DFT results

Q: What does transition-state theory on r2SCAN+rVV10 give for the reaction Ge-Se + H2S → Ge-SH + H-Se of one molecule with one Ge-Se bond in amorphous-phase GeSe2 (breaking one 2.4 Å bond, chosen for its low saddle-point energy, between an attacked Ge with 4 Se ligands and a leaving Se linking 2 Ge at an angle of 81°) (remark: not checked against measurements; a learned potential made the glass; may be several orders of magnitude too high; no tunnelling or back reaction)?
A: The log10 of the rate constant in s⁻¹ from the pre-reaction complex at 25 °C is -5.0 and the common logarithm of the rate per bond in s⁻¹ at sorption equilibrium with 1 bar of gas at 25 °C is -5.6.

Q: What does rev-vdW-DF2 + harmonic transition-state theory give for inward diffusion of B at the Si/Ti-terminated TiSi(210) surface (axes b < c < a, 1.0 B atoms/nm², from its most stable site up to 2.15 Å deep to that 2.15 to 4.3 Å deep) (remark: not checked against measurements; run without spin, though it may be magnetic; a host atom moved far off its site)?
A: The lg(k/s⁻¹) at 200 °C is -18.0, the lg(k/s⁻¹) at 300 °C is -12.7 and the lg(k/s⁻¹) at 400 °C is -8.9.

Task: estimate the r2SCAN+rVV10 + harmonic transition-state theory on rescaled rev-vdW-DF2 geometries and vibrations result for diffusion of subsurface N toward the Sc-terminated ScSi(010) surface (axes c < a < b, 1.7 N atoms/nm², from the most stable site within 2.15 Å below the surface to the most stable surface site) (remark: not checked against measurements).
Answer: lg(k/s⁻¹) at 200 °C -1.0, lg(k/s⁻¹) at 300 °C 1.5 and lg(k/s⁻¹) at 400 °C 3.2

Q: What does RPBE + harmonic transition-state theory on rescaled rev-vdW-DF2 geometries and vibrations give for F diffusing outward at the Rh(100) surface (fluorine at 1.7 atoms/nm², subsurface-to-surface, from the lowest-energy site 2.15–4.3 Å deep to the lowest-energy surface site) (remark: not checked against measurements; the saddle leads to a state with a displaced host atom)?
A: The lg(k/s⁻¹) at 200 °C is 13.0, the lg(k/s⁻¹) at 300 °C is 13.1 and the lg(k/s⁻¹) at 400 °C is 13.1.

Task: estimate the BEEF-vdW + harmonic transition-state theory on rescaled rev-vdW-DF2 geometries and vibrations result for outward diffusion of F at the W(100) surface (1.2 F atoms/nm², from its most stable site 2.15 to 4.3 Å deep to that up to 2.15 Å deep) (remark: not checked against measurements).
Answer: lg(k/s⁻¹) at 200 °C 12.5, lg(k/s⁻¹) at 300 °C 12.6 and lg(k/s⁻¹) at 400 °C 12.7

Q: What does rev-vdW-DF2 + harmonic transition-state theory give for inward diffusive transport of F at the mixed Co–Si termination of CoSi2(110) (initial state: most stable subsurface site down to 2.15 Å, final state: most stable site 2.15–4.3 Å deep, moving atom: the most weakly adsorbed of 4 F per cell (4.9 nm⁻²), others remain adsorbed) (remark: not checked against measurements; metastable, as a structure with a displaced host atom lies over 1 eV lower)?
A: The lg(k/s⁻¹) at 200 °C is 8.4, the lg(k/s⁻¹) at 300 °C is 9.2 and the lg(k/s⁻¹) at 400 °C is 9.8.

Q: What does transition-state theory on r2SCAN+rVV10 give for the reaction Si-O + HCl → Si-Cl + H-O of one molecule with one Si-O bond in amorphous Al2SiO5 (at one 1.57 Å bond picked for a low transition state, with the attacked Si bonded to 4 O, and the leaving O to 1 Si and 1 Al at an angle of 134° to the bond) (remark: not checked against measurements; a learned potential made the glass; other bonds change too; the search is unsure in glasses with a metal; the attacked bond doesn't fully break; no tunnelling or back reaction)?
A: The log10 of the rate constant in s⁻¹ from the pre-reaction complex at 400 °C is 7.6 and the log10 of the rate constant in s⁻¹ from the pre-reaction complex at 900 °C is 9.7.

Task: estimate the transition-state theory on r2SCAN+rVV10 result for the reaction As-As + HCl → As-Cl + H-As of one molecule with one As-As bond in amorphous-phase As2Se3 (at one 2.53 Å bond picked for a low product, with the attacked As bonded to 2 Se and 1 As, and the leaving As to 1 Se and 2 As at angles of 85° and 95° to the bond) (remark: not checked against measurements; a learned potential made the glass; may be several orders of magnitude too high; no tunnelling or back reaction).
Answer: log10 of the rate constant in s⁻¹ from the pre-reaction complex at 25 °C -8.9 and common logarithm of the rate per bond in s⁻¹ at sorption equilibrium with 1 bar of gas at 25 °C -16.9

Q: What does transition-state theory on r2SCAN+rVV10 give for the reaction Ge-Se + HF → Ge-F + H-Se of one molecule with one Ge-Se bond in amorphous-phase GeSe (breaking one 2.55 Å bond, chosen for its low saddle-point energy, between an attacked Ge with 2 Se ligands and a leaving Se linking 2 Ge at an angle of 107°) (remark: not checked against measurements; a learned potential made the glass; may be several orders of magnitude too high; the attacked bond doesn't fully break; no tunnelling or back reaction)?
A: The log10 of the rate constant in s⁻¹ from the pre-reaction complex at 25 °C is 3.5 and the common logarithm of the rate per bond in s⁻¹ at sorption equilibrium with 1 bar of gas at 25 °C is 2.6.

Task: estimate the rev-vdW-DF2 + harmonic transition-state theory result for inward diffusion of N at the Cu(110) surface (1.8 N atoms/nm², from its most stable site on the surface to that up to 2.15 Å deep) (remark: this method missed its lab check).
Answer: lg(k/s⁻¹) at 200 °C 6.1, lg(k/s⁻¹) at 300 °C 7.3 and lg(k/s⁻¹) at 400 °C 8.1

Task: estimate the rev-vdW-DF2 + harmonic transition-state theory result for outward diffusion of N at the Si-terminated IrSi(011) surface (axes b < a < c, the most weakly bound atom of an adsorbed layer of 5.1 N atoms/nm² (4 per cell), with the others left on the surface, from its most stable site up to 2.15 Å deep to that on the surface) (remark: not checked against measurements; the layer reconstructs the surface, and other reconstructions may be lower; a whole plane shifted sideways, so it may depend on the slab's size; metastable, as a structure with another adatom moved lies lower; the saddle leads to a state with another adatom moved).
Answer: lg(k/s⁻¹) at 200 °C -1.0, lg(k/s⁻¹) at 300 °C 1.5 and lg(k/s⁻¹) at 400 °C 3.2

Task: estimate the RPBE + harmonic transition-state theory on rescaled rev-vdW-DF2 geometries and vibrations result for outward diffusion of N at the Si/Ti-terminated C54-TiSi2(131) surface (axes a < b < c, 1.4 N atoms/nm², from its most stable site up to 2.15 Å deep to that on the surface) (remark: not checked against measurements; almost no barrier, so only a formal rate).
Answer: lg(k/s⁻¹) at 200 °C 13.0, lg(k/s⁻¹) at 300 °C 13.1 and lg(k/s⁻¹) at 400 °C 13.1

Q: What does r2SCAN+rVV10 + harmonic transition-state theory on rescaled rev-vdW-DF2 geometries and vibrations give for inward diffusion of F at the Al-terminated NiAl(100) surface (the most weakly bound atom of an adsorbed layer of 10.6 F atoms/nm² (7 per cell), with the others left on the surface, from its most stable site on the surface to that up to 2.15 Å deep) (remark: not checked against measurements; metastable, as a structure with a displaced host atom lies lower; a lower minimum on the outer side makes the barrier from there higher; rough, as the saddle is mainly a motion of other atoms; the saddle leads to a state with a displaced host atom)?
A: The lg(k/s⁻¹) at 200 °C is -10.9, the lg(k/s⁻¹) at 300 °C is -6.9 and the lg(k/s⁻¹) at 400 °C is -4.1.

Q: What does r2SCAN+rVV10 + harmonic transition-state theory on rescaled rev-vdW-DF2 geometries and vibrations give for outward H migration at the mixed Mo/Si termination of tetragonal MoSi2(110) (9.3 H atoms per nm² adsorbed (5 per cell), weakest-bound atom only, from its most stable site no deeper than 2.15 Å to the most stable adsorption site, remaining H left on the surface, over-the-barrier only) (remark: not checked against measurements)?
A: The lg(k/s⁻¹) at 200 °C is 10.7, the lg(k/s⁻¹) at 300 °C is 11.2 and the lg(k/s⁻¹) at 400 °C is 11.5.

Task: estimate the transition-state theory on r2SCAN+rVV10 result for the reaction Zr-O + NH3 → Zr-NH2 + H-O of one molecule with one Zr-O bond in amorphous-phase Zr2Al2O7 (one typical site with d(Zr–O) = 2.17 Å, CN(attacked Zr) = 7 O, CN(leaving O) = 1 Al + 2 Zr, angles at O = 97° and 107° to this bond) (remark: not checked against measurements; a learned potential made the glass; other bonds change too; the search is unsure in glasses with a metal; includes the molecule's move from another atom, where it may react more easily; rough, as the saddle's unstable mode wasn't resolved; the attacked bond doesn't fully break; no tunnelling or back reaction).
Answer: log10 of the rate constant in s⁻¹ from the pre-reaction complex at 400 °C -2.4 and log10 of the rate constant in s⁻¹ from the pre-reaction complex at 900 °C 4.1

Task: estimate the r2SCAN+rVV10 + harmonic transition-state theory on rescaled rev-vdW-DF2 geometries and vibrations result for inward diffusion of H on ferromagnetic Ni (111) (10.5 H atoms per nm² adsorbed (5 per cell), weakest-bound atom only, from its best site no deeper than 2.15 Å to the best site in the 2.15–4.3 Å depth range, remaining H left on the surface, over-the-barrier only) (remark: not checked against measurements).
Answer: lg(k/s⁻¹) at 200 °C 6.7, lg(k/s⁻¹) at 300 °C 7.8 and lg(k/s⁻¹) at 400 °C 8.6